CuAl2O4 (Fd-3m), neutral O vacancy, 28-atom cell; DFT-PBEsol; density of states within about 0.4 eV of the Fermi level: 0.454 states/eV per atom; spin polarisation near the Fermi level: -61.29 %; net spin moment of the cell: 2 μB; largest spin moment on one atom: 0.446 μB
LaAu₄AgGa₂ intermetallic (R-3m), Li incorporated on the Ag sublattice (LiAg), 1 out of 4; DFT-r2SCAN (remark: doubtful); density of states within about 0.4 eV of the Fermi level: 0.332 states/eV per atom
FePtNi₅ intermetallic (R3m), Co incorporated on the Ni sublattice (CoNi) (site 3 of 5), 20% Co-doped; DFT-r2SCAN; density of states within about 0.4 eV of the Fermi level: 0.986 states/eV per atom; spin polarisation near the Fermi level: -70.96 %; net spin moment of the cell: 7.869 μB; largest spin moment on one atom: 2.914 μB
Sr₄RuFe₃O₁₂ (strontium ruthenium iron oxide) (P4/mmm), neutral Fe vacancy (VFe) (site 1 of 3), supercell size: 40 atoms; DFT-HSE06 (remark: doubtful: the cells may be in different spin or electronic states, so their differences needn't come from the stated change); density of states within about 0.4 eV of the Fermi level: 0.141 states/eV per atom; spin polarisation near the Fermi level: 50.27 %; net spin moment of the cell: 24 μB
La5As4Sb (Immm); r2SCAN+SOC; density of states within about 0.4 eV of the Fermi level: 0.111 states/eV per atom
ZrTaV₂Ge₂ (zirconium tantalum vanadium germanide) (P4mm), Hf incorporated on the Zr sublattice (Hf_Zr), 1 out of 4; DFT-PBEsol; density of states within about 0.4 eV of the Fermi level: 0.496 states/eV per atom
HfZr₄NbN₆ (hafnium zirconium niobium nitride) (P3m1), S incorporated on the N sublattice (SN) (site 5 of 6), 1 out of 18; DFT-r2SCAN; density of states within about 0.4 eV of the Fermi level: 0.341 states/eV per atom
YCu₆O₈Cl (Fm-3m), Ni incorporated on the Cu sublattice (NiCu), 1 out of 12; DFT-PBEsol; density of states within about 0.4 eV of the Fermi level: 0.511 states/eV per atom
CaCu2Zn2 (I4/mmm); DFT-HSE06; density of states within about 0.4 eV of the Fermi level: 0.369 states/eV per atom
Sc₅Si₃ (scandium silicide) (P6₃/mcm), Bi incorporated on the Sc sublattice (BiSc) (8-fold site), 10% Bi-doped; DFT (LDA); density of states within about 0.4 eV of the Fermi level: 0.752 states/eV per atom
Y2PtGa8 (P4/mmm); DFT-HSE06; density of states within about 0.4 eV of the Fermi level: 0.285 states/eV per atom
Pd₂NiSi₄ (palladium nickel silicide) (C2/m); DFT-PBEsol; density of states within about 0.4 eV of the Fermi level: 0.358 states/eV per atom
Ti3Ru4Al (Pmmm), Pt substituting for Ru (next to 4 Al and 4 Ti), 1 in 16; DFT-PBEsol; density of states within about 0.4 eV of the Fermi level: 0.286 states/eV per atom
Nb₆Co₂BiSb (niobium cobalt bismuth antimonide) (Pm); DFT-HSE06; density of states within about 0.4 eV of the Fermi level: 0.470 states/eV per atom; energy of mixing from Nb3CoBi and Nb3CoSb in the P21/m structure: 2.302 meV/atom
Mg₅Sc₄ intermetallic (I4/mmm), neutral Mg vacancy (VMg) (next to 8 Mg and 4 Sc), supercell size: 27 atoms; r2SCAN+rVV10 (remark: doubtful: the average over energy may be far from the value at the Fermi level itself, and can even change the other way); density of states within about 0.4 eV of the Fermi level: 0.885 states/eV per atom
La2Rh3Al (R-3m), neutral La vacancy, 24-atom cell; DFT-HSE06; density of states within about 0.4 eV of the Fermi level: 0.349 states/eV per atom
Mg₄La₂PtCu intermetallic (Amm2), Mn incorporated on the Cu sublattice (MnCu), 1 out of 4; DFT-HSE06; density of states within about 0.4 eV of the Fermi level: 0.469 states/eV per atom
PdAl intermetallic (P2₁3), Cu incorporated on the Al sublattice (CuAl), 1 out of 16; HSEsol; density of states within about 0.4 eV of the Fermi level: 0.287 states/eV per atom
Cr₆GaGe (chromium gallium germanide) (Pm-3), Pb incorporated on the Ga sublattice (PbGa), 1 out of 4; r2SCAN+SOC; density of states within about 0.4 eV of the Fermi level: 0.730 states/eV per atom
La₃Bi₂S (lanthanum bismuth sulfide) (P-3m1); SOGGA; density of states within about 0.4 eV of the Fermi level: 0.389 states/eV per atom
Zr₅Sn₃C (zirconium tin carbide) (P6₃/mcm), In incorporated on the Sn sublattice (InSn), 1 out of 12; DFT-r2SCAN; density of states within about 0.4 eV of the Fermi level: 0.535 states/eV per atom
Sc₆Pd₂Ga₃Sn intermetallic (I4mm); DFT-PBEsol; density of states within about 0.4 eV of the Fermi level: 0.723 states/eV per atom; highest zone-centre vibration of the computed cell: 270.0 cm⁻¹; energy of mixing from Sc3PdGa2 and Sc3PdSn2 in the P4/mmm structure: 19.12 meV/atom
Ti₄Co₇Ge₆ (titanium cobalt germanide) (Im-3m), neutral Co vacancy (VCo) (4-fold site), supercell size: 34 atoms; DFT-r2SCAN (remark: doubtful: the average over energy may be far from the value at the Fermi level itself, and can even change the other way); density of states within about 0.4 eV of the Fermi level: 0.617 states/eV per atom
half-Heusler HfRuSb, neutral Hf-on-Sb antisite (HfSb), supercell size: 24 atoms; DFT-PBEsol; density of states within about 0.4 eV of the Fermi level: 0.835 states/eV per atom
SrAu₆Ga₂ intermetallic (C2/m), neutral Au-on-Sr antisite (AuSr), supercell size: 36 atoms; v2-sregTM; density of states within about 0.4 eV of the Fermi level: 0.344 states/eV per atom
Ge₈SiC (Imm2); DFT-PBEsol; density of states within about 0.4 eV of the Fermi level: 0.111 states/eV per atom
Co5Ag2Cu (P3m1), Au substituting for Ag (next to 6 Ag and 6 Co), 25% Au; DFT-HSE06; density of states within about 0.4 eV of the Fermi level: 0.277 states/eV per atom; spin polarisation near the Fermi level: -22.30 %; net spin moment of the cell: 20.18 μB; largest spin moment on one atom: 2.217 μB
Ge₃Si₃C₄ (C2), Sb incorporated on the Si sublattice (SbSi) (site 3 of 3), 1 out of 15; DFT-PBEsol; density of states within about 0.4 eV of the Fermi level: 0.133 states/eV per atom
Hf₂Pt₉Zn intermetallic (P4/mmm); OFR2; density of states within about 0.4 eV of the Fermi level: 0.525 states/eV per atom
Cu₄Zn₃ intermetallic (I4/mmm), Mg incorporated on the Zn sublattice (MgZn) (next to 6 Cu and 8 Zn), 1 out of 15; DFT-HSE06; density of states within about 0.4 eV of the Fermi level: 0.211 states/eV per atom
Li2IrSi3 (P63/mmc); DFT-HSE06; density of states within about 0.4 eV of the Fermi level: 0.230 states/eV per atom
Ba₃LaTi₄O₁₂ (barium lanthanum titanium oxide) (P4/mmm), Cs incorporated on the Ba sublattice (CsBa) (site 2 of 3), 1 out of 6; DFT-r2SCAN (remark: doubtful: the cells may differ in a second way, such as a distortion that only some of them made, so their differences needn't come from the stated change); density of states within about 0.4 eV of the Fermi level: 0.202 states/eV per atom